monoclinic ZrO2 (P21/c), C on O's site next to Ta on Zr's site by PBE0 -> binding energy (positive if they attract) (C_O(-2) + Ta_Zr(+1) → C_O–Ta_Zr(-1)) 1.05 eV
monoclinic HfO2 (P21/c), Sr on Hf's site next to Zr on Hf's site by hybrid DFT (HSE06) (remark: the host may rearrange around Sr_Hf(0)) -> binding energy (positive if they attract) (between neutral defects) -0.45 eV
theta-Al2O3, Mg_Al-Ga_Al associate by hybrid DFT (HSE06) -> binding energy (positive if they attract) (Ga_Al(0) + Mg_Al(+1) → Ga_Al–Mg_Al(+1)) -0.01 eV, binding energy (positive if they attract) (Ga_Al(0) + Mg_Al(0) → Ga_Al–Mg_Al(0)) -0.01 eV, binding energy (positive if they attract) (Ga_Al(0) + Mg_Al(-1) → Ga_Al–Mg_Al(-1)) -0.01 eV
low quartz (O2Si), P_Si-As_Si associate by hybrid DFT (HSE06) (remark: the host may rearrange around As_Si–P_Si(0)) -> binding energy (positive if they attract) (Fermi level at mid-gap) 0.95 eV, binding energy (positive if they attract) (between neutral defects) 4.01 eV